Simulation summary

gas-phase ion-pair formation e⁻ + SnCl3(OiPr) → SnCl3⁻ + OiPr⁺ (rearranged) + e⁻ / ωB97M-V//ωB97X-D3(BJ) (remark: not checked against measurements) / thermodynamic threshold (T = 0 K): 4.62 eV
SrTiO₃ with the perovskite structure, (111) film clamped to the lattice of BaSnO3, space group Cc, pseudocubic axes a ≤ b ≤ c / DFT-LDA (remark: not checked against measurements; omits the quantum motion that keeps real SrTiO3 non-polar) / average polar displacement of Ti along a: 0.167 angstrom / average b-axis polar displacement of titanium atoms: 0.125 angstrom / avg. Ti polar shift ∥ c: 0.124 angstrom
transition state in the aqueous cleavage of the Sn-O bond of Sn(OH)3-OSn(OH)3 (a cluster model of SnO2) by water, 4 further explicit waters, in pure water, hydrolysis; at this point: Sn-O breaks / ωB97M-V/SMD//B3LYP-D4 / Sn(central)–O(leaving) Wiberg index: 0.06 / partial charge on the central Sn from IAO population analysis: 1.96 e / leaving-oxygen IAO charge: -0.90 e
rock-salt Ga₀.₇₅Sc₀.₂₅N doped with 2.08 at.% Gd (cation basis), stress-free, one quasi-random Ga35Sc12GdN48 cell / r²SCAN (remark: not checked against measurements) / a-axis lattice parameter: 4.320 angstrom
uncharged aqueous species [Zr(C₂F₃O₂)(OH)₃(H₂O)₂], distorted octahedral, singlet, ligand bound by 1 carboxyl O; ligand, in any protonation state: trifluoroacetate / ωB97M-V/SMD//B3LYP-D4 with no outer waters / IAO charge on Zr: 1.73 e / intrinsic atomic orbital charge on the trifluoroacetate ligand: -0.67 e / mean IAO charge of the aqua ligands: 0.15 e / mean partial charge per coordinated hydroxide in the intrinsic atomic orbital basis: -0.45 e / IAO partial charge of the most positively charged hydrogen atom: 0.439 e
HfO₂:La,Sc (P21/c monoclinic), La on 3.12% and Sc on 3.12% of cation sites, compensating vacancies on 1.56% of O sites, stress-free, one quasi-random Hf30LaScO63 cell / HSE (remark: not checked against measurements) / average ion-clamped dielectric constant ε∞: 4.24
bare tungsten(110), reaction Hf(NEtMe)4 → C12H31HfN4* + H* (by C-H scission; Hf(NEtMe)4 = tetrakis(ethylmethylamido)hafnium) at a full inhibitor layer of butylphosphonic acid (bound by BuPO3H2 → PC4H10O3* + ½ H2; 5.4 per nm²), less one molecule per cell,, 1.48 nm² cell / r2SCAN+rVV10 (remark: not checked against measurements; the reference layer relaxed to a lower form) / ΔE, separated reactants → adsorbed products: 1.43 eV
dissociative attachment (e + Ge(OH) → OH⁻ + Ge, gas phase) / CCSD(T)//ωB97X-D3(BJ) (remark: not checked against measurements; an atom's spin-orbit lowering may be too small) / thermodynamic threshold (T = 0 K): 2.43 eV
a Ge vacancy near the interface of SiO2 on relaxed Si0.75Ge0.25(001), 7.9 Å into the Si0.75Ge0.25 from interface 1, at a site bonded to 1 Ge + 3 Si / HSE (remark: one site in one model; this method missed its lab check) / A_iso(29Si) of the atom with the highest spin population, q = -1: -268.6 MHz
α-cristobalite SiO2(101) with 2.4 OSiMe3 and 2.4 OH per nm², C atom (in C5H2F6O2; bonded to 3 F and C; one of 2 alike) of reacted hexafluoroacetylacetone (enol) (turned into C6H5F6O2 (with CH3 from the slab, on Si)), coverage 0.61 per nm² / HSE06 ΔSCF on r2SCAN+rVV10 geometries (remark: not checked against measurements; one of several forms of this termination; other products may be lower) / C 1s core-level shift (CLS) referenced to C in gas-phase hfacH bound to 3 F and C with bond lengths to heavy atoms of 1.32, 1.34, 1.35 and 1.54 Å: -1.56 eV
interstitially incorporated Ga in amorphous Si₂N₂O, charge +2, Fermi level at mid-gap, mean over cells' lowest sites / HSE06 on r2SCAN geometries (remark: not checked against measurements; a learned potential made the glass; the guest binds to a flaw of the glass in some cells; the glass settled further in some cells) / solution energy relative to a free Ga atom: 0.66 eV
amorphous In-Ga-Zn-O (In:Ga:Zn = 1:1:2), Zn atom (neighbours O at 1.90, 1.96 and 2.00 Å; H at 1.64 Å; nearest metal Zn at 2.70 Å; 1.64 Å from the defect) at an O vacancy holding one H (charge -1; as H on metal; the missing O was bonded to 1 In, 1 Ga and 2 Zn; nearest metals In at 1.7 Å, In at 2.1 Å, Zn at 2.2 Å, Ga at 2.7 Å and Zn at 3.2 Å) / r²SCAN (remark: such values missed their lab check; a learned potential made the glass; metals trap two of the electrons, and in HSE06 such forms are almost never as stable as charge +1; includes a lasting rearrangement of the glass) / QCC C_Q for Zn-67: -17.1 MHz / asymmetry parameter of the nuclear quadrupole interaction: 0.85
aluminum arsenide AlAs, H interstitial (Hᵢ), charge -1, atom: As with 4 Al at 2.41 to 2.44 Å, 2.8 Å from the defect / r2SCAN ΔSCF (remark: such values missed their lab check) / EB(As 3d) − EB(As 3d, perfect crystal): -0.59 eV / initial-state component of the arsenic 3d XPS chemical shift, referenced to the defect-free host: -0.57 eV / core-hole screening component of the arsenic 3d XPS chemical shift vs. the defect-free crystal: -0.02 eV
Al_Hf–V_O complex at the 180° (010) domain wall in orthorhombic Pca2_1 HfO₂, with the tetragonal pattern reversed and the polar layers in register, which is locally Pbca, charge +1, defect at (0, 0, 0) and (-0.25, -0.25, 0.25) of the non-polar parent's cell, 3-fold O site, one defect per 53 Å² of wall, wall moving with oxygen crossing the cation plane / PBEsol on r2SCAN+rVV10 geometries (remark: not checked against measurements) / domain-wall motion barrier without the defect, for the same wall area: 0.806 eV
gaseous hydroxytrimethylsilane (SiMe3(OH)), O atom (bonded to H and Si), isolated molecule / HSE06 ΔSCF on r2SCAN+rVV10 geometries / O 1s BE (vs. E_vac, one-point calibration to experiment): 538.09 eV / O 1s core-level shift with respect to O bound to 2 H atoms in gaseous H₂O: -1.81 eV
clean (100)-oriented TiN surface, reaction BuCHCH2 → C6H11* + H* (by C-H scission, with the H going to the surface's N; BuCHCH2 = 1-hexene), 1.16 nm² cell / r2SCAN+rVV10 / d(H–N) of the new bond in the product: 1.02 angstrom
gas-phase reaction AlH(CH3)2 → AlH(CH3) + CH3 / CCSD(T)//PBE0-D3(BJ) (remark: not checked against measurements) / ΔHr(T = 298 K): 343.6 kJ mol⁻¹
gas-phase dissociative ionization e⁻ + CF3CF=CHF → CF3CCHF⁺ (rearranged) + F + 2 e⁻, parent molecule: (Z)-1,2,3,3,3-pentafluoropropene / ωB97M-V//ωB97X-D3(BJ) / thermodynamic threshold (T = 0 K): 12.92 eV
an adatom of C on free-standing monolayer 2H-WSe2 / r2SCAN+rVV10 (remark: the same atoms are lower as another defect; such values missed their lab check) / (2+/+) CTL above the VBM: -0.23 eV / (2+/+) CTL below the CBM: 1.93 eV / defect level ε(+2/+1) with respect to the vacuum level: -5.57 eV / (+/0) CTL above the VBM: 0.63 eV / (+/0) CTL below the CBM: 1.07 eV / defect level ε(+1/0) with respect to the vacuum level: -4.71 eV
(111) surface of silicon with one H atop every top-layer Si atom, etch step (*Si)SiCl3 + HCl(g) → *SiH + SiCl4(g) (HCl breaking the last Si-Si back bond; once the site has reacted with 2 HCl), 1.15 nm² cell / HSE06-D3(BJ)//r2SCAN+rVV10 (remark: not checked against measurements; other bonds change too; the product probably lies well above its usual form) / energy of the separated products relative to the separated reactants: -0.25 eV
gaseous MoO2Cl(NEtMe)⁻, doublet, anion of: chloro(ethylmethylamido)dioxomolybdenum / ωB97X-D3(BJ) / angle N-Mo-O: 108 degrees / angle subtended at Mo by two O atoms: 117 degrees
reaction 34 TiAl(s) + Ti(C6H6)2(g) → 17 TiAl2(s) + 6 TiH2(s) + 12 TiC(s) / optB88-vdW//rev-vdW-DF2 (remark: this method missed its lab check, putting depositions too far uphill) / E_elec(products) − E_elec(reactants): -27.02 eV / reaction Gibbs energy at 200 °C with all gaseous species at partial pressures of 1 bar: -25.85 eV / reaction Gibbs energy at 300 °C with all gaseous species at partial pressures of 1 bar: -25.37 eV / reaction Gibbs energy at 400 °C with all gaseous species at partial pressures of 1 bar: -24.91 eV
bare Ru(0001) as against amorphous HfO₂ with 6.7 × 10¹⁴ OH/cm², initial uptake of (cyclopentadienyl)tris(dimethylamido)hafnium after the inhibitor benzaldehyde (100 Pa; a layer with a one-molecule gap in each cell wherever it stays), precursor at 10 Pa / transition-state theory on optB88-vdW//r2SCAN+rVV10 (no better than guessing on published processes) (remark: r2SCAN+rVV10 missed its lab check on sticking probabilities; first steps on ideal surfaces, not a film's selectivity; one patch of a glass that a learned potential made; this approach missed its lab check on selectivity; uptake on Ru(0001) may be too high) / log10 of the ratio of the uptake rate on Ru(0001) to that on HfO₂ at 150 °C: -4.3 / log10 of the ratio of the uptake rate on Ru(0001) to that on HfO₂ at 250 °C: -5.6 / log10 of the ratio of the uptake rate on Ru(0001) to that on HfO₂ at 350 °C: -6.4
gallium arsenide GaAs (F4̄3m), Zr_Ga at the (111) CTB, a rotation twin, charge +1 / PBEsol on rescaled r2SCAN geometries (VASP) (remark: not checked against measurements; uncertain by about 0.005 eV from the potential step across the fault) / dopant segregation energy at the site closest to the fault plane, taken from the side of the polar fault with the lower dopant energy, negative values meaning segregation is favored: -0.098 eV
dipolar dissociation (DD) channel e⁻ + FeF₂ → F⁻ + [FeF]⁺ + e⁻ (gas phase) / ωB97M-V//ωB97X-D3(BJ) (remark: not checked against measurements) / thermodynamic threshold (T = 0 K): 10.55 eV
the gas-phase dissociative electron attachment e⁻ + NiPr2 → (CH3)2CHNC(CH3)2 + H⁻, parent molecule: diisopropylaminyl radical / r2SCAN-D4//ωB97X-D3(BJ) (remark: not checked against measurements) / thermodynamic threshold (T = 0 K): 0.67 eV
N on O's site in amorphous Ga-Zn oxide (Ga:Zn = 1:1), at an O site originally bonded to Ga at 1.83 Å, Ga at 1.84 Å, Zn at 1.98 Å / HSE (remark: a learned potential made the glass; not checked against measurements, and a related check on crystals missed; the RPA puts such levels lower in energy; one site in one model) / (+/-) CTL below the CBM: 1.99 eV
protolytic ligand substitution of NbF₅(g) with CH₃CH(CH₃)OH(g) that produces Nb(CH₃CH(CH₃)O)F₄(g) and releases HF(g) / PW6B95-D3(BJ)//ωB97X-D3(BJ) (remark: the same calculation in ωB97M-V missed its lab check on activation energies) / enthalpy of the singlet transition state relative to the separated reactants at 298 K: -7.3 kJ mol⁻¹
penetration of atomic oxygen into the silicon-terminated (111) surface of C54-phase TiSi₂, axes a < b < c, the most weakly bound atom of an adsorbed layer of 10.3 O atoms/nm² (7 per cell), with the others left on the surface, from its most stable site up to 2.15 Å deep to that 2.15 to 4.3 Å deep / rev-vdW-DF2 (remark: not checked against measurements; the clean surface is partly reconstructed; metastable, as a structure with another adatom moved lies lower; rough, as the saddle is mainly a motion of other atoms) / zero-point energy correction to the barrier: -0.01 eV / attempt frequency at 300 °C: 5.8e+12 s⁻¹
gas-phase ion-pair formation e⁻ + MgEt2 → MgEt⁺ + C2H5⁻ + e⁻ / CCSD(T)//ωB97X-D3(BJ) (remark: not checked against measurements) / thermodynamic threshold (T = 0 K): 9.02 eV
cubic diamond (C), divacancy (VC–VC), in its lowest form at each charge / HSE (remark: the spin is unsure; it may have changed its form) / Ev-referenced -1/-2 charge-state transition energy at -2% biaxial strain in the (001) plane, most favourable orientation: 3.142 eV
one N atom on free-standing pristine hexagonal bilayer SiO2, at a site where it displaces an atom of the sheet / r2SCAN+rVV10 (remark: bonds of the sheet break open) / vertical distance from the central plane of the sheet: 2.25 angstrom / lateral distance from the defect center: 2.78 angstrom / distance from the guest N to the nearest O atom in the sheet: 1.33 angstrom / distance from the guest N to the nearest Si atom in the sheet: 1.74 angstrom